AlIr [#221], I bound to the Al vacancy, I next to 8 Ir and 6 Al
functional: r²SCAN+rVV10 on rescaled r²SCAN geometries
remark: not checked against measurements; the real crystal is probably full of vacancies, unlike this ideal one; the small cell strains the interstitial, raising its energy
ZPE-uncorrected E<sub>bind</sub>(I_i–vacancy) with attraction taken as positive: 7.28 eV
trapping energy of interstitial iodine at the vacancy (positive if trapping is favourable, including r2SCAN zero-point energy): 7.29 eV

hcp Ru (20-21)[1-210] symmetric tilt grain boundary containing Ni, one solute atom per 0.72 nm²
functional: DFT-r2SCAN
remark: only its sign was checked against measurements; the host has moments that may be an artifact
Δ(2γ_int) per solute atom in the Rice-Wang model, solute at its most stable site on either fracture surface (negative = embrittling): -0.35 eV
solute-induced change in work of separation, with the solute at its most stable site on either fracture surface: -0.08 J/m^2

zinc blende AlAs [#216], interstitial Mg, in the lowest form on its migration path
functional: DFT-PBEsol
remark: not checked against measurements
relaxation volume in charge state +2 with the Fermi level at the valence band maximum: 16.7 Å^3
charge-state +2 relaxation volume, Fermi level pinned to the conduction band edge: 9.2 Å^3

dmap release from adsorbed SiI<sub>3</sub>OCH(CH<sub>2</sub>N(CH<sub>3</sub>)<sub>2</sub>)(CH<sub>3</sub>) to give adsorbed dmap and adsorbed SiI<sub>3</sub> on Ni/Si-terminated NiSi(010) (axes b < a < c), dmap: 1-dimethylamino-2-propoxide
functional: rev-vdW-DF2
remark: this method missed its lab check; the path may rise further; it probably has a faster way to split; only an estimate, as no saddle converged
apparent activation energy relative to the gas-phase reactant: -1.62 eV

wurtzite AlN [#186], complex formed by a substitutional Ca impurity at the Al site and a substitutional Ca impurity at the Al site, charge +1, spin 3/2, about C1 symmetry, nucleus: Al with 4 N at 1.86 to 1.90 Å, 3.92 Å from the atom with the most spin
functional: DFT-HSE06
remark: the ground state is unsure; the isotropic part lacks core polarization
²⁷Al principal hyperfine constant A<sub>ii</sub> (smallest in magnitude): -8.81 MHz
intermediate-magnitude principal component of A(²⁷Al): -9.51 MHz
largest-magnitude principal component of A(²⁷Al): -9.70 MHz

(0001)-oriented α-Al<sub>2</sub>O<sub>3</sub> with its surface hydroxylated to 15.3 bridging OH per nm², surface O atom (bonded to 2 Al, and to Zr of the adsorbate; level with the adsorbate-free surface's top heavy atom; one of 2 alike) beside the adsorbed product of the step O-H* + O-ZrCl3* → (O)2ZrCl2* + HCl (earlier: ZrCl4 binds at O-H and loses Cl as HCl), coverage 0.73 per nm²
functional: PBEsol ΔSCF on r²SCAN+rVV10 geometries
remark: its lab check passed, but had no case like this; the product may have lower forms
O 1s binding energy shift relative to the substrate peak: 0.00 eV

(2×1)-reconstructed Si(001) slab with the remaining surface sites capped by Cl atoms, reaction B(CH3)3(g) → B(CH3)2* + CH3* (dissociative adsorption) at the two atoms of one dimer (bare Si and bare Si), 2.36 nm² cell
functional: transition-state theory on HSE06-D3(BJ)//r²SCAN+rVV10 with a ωB97M-V cluster correction
remark: r2SCAN+rVV10 missed its lab check on barriers
log10 of the reaction rate per free site (s⁻¹) from the gas phase at 1 Torr and 400 °C: 2.8
log10 of the reaction rate per free site (s⁻¹) from the gas phase at 1 Torr and 600 °C: 2.4
log10 of the reaction rate per free site (s⁻¹) from the gas phase at 1 Torr and 800 °C: 2.2
log10 of the reaction rate per free site (s⁻¹) from the gas phase at 1 Torr and 1000 °C: 2.1
log10(k/s⁻¹) from the adsorbed state at 400 °C: 9.6
log10(k/s⁻¹) from the adsorbed state at 600 °C: 9.8

Ti(N(CH<sub>3</sub>)<sub>2</sub>)4/SiH<sub>2</sub>Cl<sub>2</sub> thermal ALD of TiSi on the Si-terminated TiSi(210) surface (axes b < c < a), doses: 10 Pa for 2 s then 100 Pa for 10 s, with 5 s purges
functional: a mean-field microkinetic model on RPBE//rev-vdW-DF2 (worse than guessing on published processes)
remark: this model missed its lab check; growth from the precursor alone may be false; the model has no sink for the precursor's carbon, so any that stays limits growth; some by-products' volatility is assumed; saturation is unsure, as dense layers rebuild the surface; no growth of TiSi; that may be false, as this functional puts deposition too far uphill
net Si atom uptake per ALD cycle at 400 °C: 0.00 atoms/nm²
net Ti atom uptake per ALD cycle at 400 °C: 0.00 atoms/nm²

alpha-SnO [P4/nmm], vanadium (V, which isn't a vacancy) on Sn's site
functional: DD-RSH-CAM
remark: a charge may not be stable; this method missed its lab check
highest stable defect charge state: 1 e
q<sub>min</sub> (lowest stable charge state): 0.00 e

amorphous InGaZnO4 of low density (5.53 g/cm³), O atom (bonded to 2 Ga and 1 Zn; to 1 In, 2 Ga and 1 Zn without the defect; 3.20 Å from the defect) at an O vacancy with one H 2.6 Å away (charge -1; as H on metal; the missing O was bonded to 2 In and 1 Zn; the metals nearest to the vacant site are In at 1.5 Å, In at 1.9 Å, Zn at 3.3 Å, Zn at 3.4 Å and Zn at 3.5 Å)
functional: DFT-r2SCAN
remark: not checked against measurements; a learned potential made the glass; the structure isn't a minimum in HSE06; metals trap two of the electrons, and in HSE06 such forms are almost never as stable as charge +1; without the cell's charged background, about 0.2 eV higher per unit of positive charge; with the core hole its sign may differ
initial-state O 1s core-level shift (CLS) from the mean O binding energy in the defect-free film: 0.17 eV
initial-state O 1s core-level shift (CLS) from the same atom's binding energy in the pristine structure: 0.23 eV

reaction of SiI<sub>3</sub>CH<sub>3</sub> with HI to form SiI<sub>4</sub> and CH<sub>4</sub> in the gas phase
functional: PW6B95-D3(BJ)//ωB97X-D3(BJ)
Δ<sub>r</sub>H(298 K): -65.5 kJ/mol

F/Si<sub>0.5</sub>Ge<sub>0.5</sub>(100)-(2×1) at a coverage of one F on each dimer atom, etch step H(g) → H (on the site's neighbour Ge), with the surface's Ge-Ge parted (the first reaction of H• near the Si-Ge back bond of (*Ge)(*GeF)(*Si)SiF), near the site: one Ge that starts bonded to Si at 2.39, Ge at 2.44, Ge at 2.44 and Ge at 2.45 Å, 1.22 nm² cell
functional: HSE06-D3(BJ)//r²SCAN+rVV10
remark: its k-points omit Γ, so the gap may be too wide; one random arrangement of the alloy
calculated electronic band gap of the thin slab prior to the step, with surface states included: 1.82 eV
E<sub>HOMO</sub> − E<sub>vac</sub> of the slab before reaction: -7.36 eV
vacuum-referenced lowest unoccupied eigenvalue of the slab prior to the step: -5.54 eV
calculated E<sub>g</sub> of the thin slab with adsorbed products, surface states included: 0.93 eV

AlRh [#221], vacancy-mediated Cr diffusion, on Rh's site, paired with a vacancy of Rh
functional: RPBE on r²SCAN geometries
remark: the same calculation in r2SCAN missed its lab check; an upper bound
activation energy for diffusion with a frozen-in vacancy concentration: 3.15 eV

monoclinic Ga<sub>2</sub>O<sub>3</sub>, complex formed by a substitutional In impurity at the Ga site and a substitutional Li impurity at the Ga site, charge -1, spin 1/2, on the Ga site with 4 O at a mean 1.84 Å and the Ga site with 6 O at a mean 2.00 Å, about C1 symmetry, nucleus: O with 2 Ga at 1.78 to 1.84 Å and 1 Li at 1.83 Å, 2.77 Å from the atom with the most spin
functional: r²SCAN on HSE06 geometries
remark: in a test radical the isotropic part was over 25% off the all-electron value
isotropic part of the ¹⁷O hyperfine tensor: -16.2 MHz
A<sub>dip</sub>(¹⁷O) (A∥ = A<sub>iso</sub> + 2A_dip): -16.9 MHz

Mo [#229], ordered alloy formed by replacing 1 out of every 16 Mo atoms with La, neutral Mo15La cell of symmetry Pm-3m, in tension along [100], other stresses relaxed
functional: DFT-r2SCAN
spacing of the Mo-Mo neighbours stretched most by the load at 0% strain in tension: 3.232 Å
spacing of the Mo-Mo neighbours stretched most by the load at 1% strain in tension: 3.268 Å
spacing of the Mo-Mo neighbours stretched most by the load at 2.5% strain in tension: 3.324 Å
spacing of the Mo-Mo neighbours stretched most by the load at 5% strain in tension: 3.422 Å
spacing of the Mo-Mo neighbours stretched most by the load at 7.5% strain in tension: 3.532 Å
spacing of the Mo-Mo neighbours stretched most by the load at 8.8% strain in tension: 3.597 Å

Ta<sub>4</sub>N<sub>3</sub> [#139], substitutional Rh impurity at the N site, vacancy-ordered rock-salt structure, the lowest of the inequivalent sites
functional: optB86b-vdW on r²SCAN geometries
remark: not checked against measurements
solution energy of Rh relative to bulk Rh and N<sub>2</sub>: 6.71 eV

a single Mn adatom on bare InAs(110)
functional: rev-vdW-DF2
remark: the same calculation in r2SCAN+rVV10 missed its lab check on barriers; the adatom is metastable, as it's lower once it enters or rearranges the surface; it may sink or react before it hops
minimum activation energy for surface diffusion by hopping: 0.398 eV
second-lowest directional hopping barrier for surface diffusion: 1.150 eV

ZrC [#225], substitutional Au impurity at the C site
functional: PBEsol on r²SCAN geometries
remark: not checked against measurements
solution energy of Au relative to bulk Au and diamond: 3.72 eV

bare GaN(10-10), ordered monolayer of the carboxylic acid C12H22O2 (R-COOH → RCOO* + H*, R = undec-10-enyl, H* on a surface anion), 2.43 molecules per nm², 2 per cell
functional: optB88-vdW on rev-vdW-DF2 geometries
remark: not checked against measurements
per-molecule reaction energy ΔE<sub>r</sub> (from the uncoated surface and gaseous reactant, ΔE<sub>r</sub> < 0 favorable): -4.57 eV

a-InGaO (In:Ga = 2:1), O atom (bonded to 3 In at 2.06 to 2.28 Å), defect-free, quenched sample 3
functional: r²SCAN with semicore states
remark: such values missed their lab check; a learned potential made the glass
¹⁷O C_Q: 6.39 MHz

oxygen vacancy in amorphous In–Ga–Zn–O (In:Ga:Zn = 10:1:1), 177-atom sample no. 7
functional: HISS + transition-state theory with r²SCAN prefactors
remark: a learned potential made the glass; not checked against measurements; corrected for the glass's own relaxation
log10 of the effective defect diffusivity in cm²/s at 200 °C, Fermi level at the conduction band minimum, including trapping at charge 0: -15.7

an extra Nb atom in amorphous W50Si20N30, relaxed from the largest voids, mean over sites
functional: DFT-r2SCAN
remark: this method missed its lab check; a learned potential made the glass; single hops understate the barrier to diffusion
lowest single-hop migration barrier: 2.08 eV

amorphous oxide with a metal composition of In:Ga:Zn = 5:1:3, O atom (bonded to 4 In; 2.71 Å from the defect) at interstitial H (charge -1; as H on metal; nearest metals Zn at 1.7 Å, In at 1.9 Å, In at 2.7 Å, In at 3.3 Å and Ga at 3.3 Å)
functional: LAK on r²SCAN geometries
remark: such values missed their lab check; a learned potential made the glass; usually not the lowest form at this charge
¹⁷O C_Q: 3.56 MHz

Y,Cl-codoped polar orthorhombic ZrO<sub>2</sub> (Pca2₁) with Y on 3.12% of cation sites and Cl on 1.56% of anion sites, stress-free, one quasi-random Zr31YO63Cl cell, single domain, axis 1 the long one and 3 along the polarization as counted from fluorite
functional: DFT-HSE06
remark: not checked against measurements
e<sub>33</sub>: -1.50 C m⁻²
e<sub>31</sub>: -2.12 C m⁻²
e<sub>32</sub>: -1.84 C m⁻²
e<sub>15</sub>: -0.37 C m⁻²
e<sub>24</sub>: 0.59 C m⁻²